Computed values

Fe2CoSn3 (Cmmm) | DFT-r2SCAN | width of the energy range where the principal components of Re ε differ in sign: 0.00 eV | mean imaginary part of the interband dielectric function from 800 to 2500 nm: 35
monoclinic SrZn2N2 (C2/m) | DFT-r2SCAN | hole eff. mass (b direction): 0.56 mₑ | effective hole mass 20° away from the [10−1] direction: 0.68 mₑ | effective hole mass 20° away from the [101] direction: 1.4 mₑ
orthorhombic CsAuO2 (Cmcm) | r²SCAN shifted to the HSE06 gap | photon energy at which the direct absorption coefficient reaches 1 μm⁻¹: 4.36 eV | computed absorption edge offset above Eg: 1.04 eV | photon energy at which the direct absorption coefficient reaches 10 μm⁻¹: 4.60 eV | direct optical absorption coefficient α at λ = 589 nm: 0.00 per μm | limiting efficiency of a 0.5-micrometre-thick solar cell based on the direct absorption spectrum: 0.2 %
tetragonal ThMgSn (I4/mmm) | DFT-r2SCAN | interband contribution to ε2 at 0.5 eV: 20 | interband contribution to ε2 at 0.75 eV: 25 | interband contribution to ε2 at 1 eV: 21 | interband contribution to ε2 at 1.25 eV: 22 | interband contribution to ε2 at 1.5 eV: 22 | interband contribution to ε2 at 2 eV: 22
tetragonal RbTl2Ni2F7 (I4/mmm) | r²SCAN+U | ⟨V_Bader⟩(Rb): 20.9 Å³ | ⟨V_Bader⟩(Tl): 27.6 Å³ | ⟨V_Bader⟩(Ni): 8.6 Å³ | ⟨V_Bader⟩(F): 12.8 Å³
monoclinic Rb2NaTiBr6 (C2/m) | DFT-HSE06 | computed direct gap Eg^dir: 2.53 eV
cubic Sc2RuZn (Fm-3m) | DFT-r2SCAN | Drude plasma frequency: 4.61 eV | square root of the mean-square Fermi velocity: 5.35 ×10⁵ m/s | interconnect figure of merit ρλ: 12.9 ×10⁻¹⁶ Ω m²
orthorhombic NiNpSn2O8 (Cmmm) | DFT-HSE06 | computed energy band gap: 3.15 eV
monoclinic CsK3In2Cl6 (C2/m) | r²SCAN+rVV10 | energy separation between the two highest valence bands: 0.01 eV
tetragonal La2Ni3IrP4 (P-4m2) | DFT-r2SCAN | formation energy per atom: -1.05 eV atom⁻¹
monoclinic La5Pt5Au2 (C2/m) | DFT-r2SCAN | optical absorption per unit volume of a small spherical particle in water between 400 and 700 nm: 15 μm²/μm³ | optical absorption per unit volume of a small spherical particle in water between 700 and 1350 nm: 8.5 μm²/μm³
cubic Ta3W5 (Im-3m) | DFT-r2SCAN | computed band gap with SOC: 0.00 eV
orthorhombic Y4PtTe3 (Cmmm) | r²SCAN+rVV10 | average net Bader charge per Y atom: 1.73 e | average net Bader charge per Pt atom: -2.55 e | average net Bader charge per Te atom: -1.45 e
RbAtF (I4/mmm) | r²SCAN+rVV10 shifted to the HSE06 gap | ordinary-ray index of refraction at a wavelength of 589 nm: 1.83 | refractive index at 589 nm for light polarized along c: 2.47
monoclinic Hf2Ga2Al3 (C2/m) | DFT-r2SCAN | formation energy per atom: -0.44 eV atom⁻¹
tetragonal NbPd2Zn (P4/mmm) | DFT-r2SCAN | formation energy per atom: -0.46 eV atom⁻¹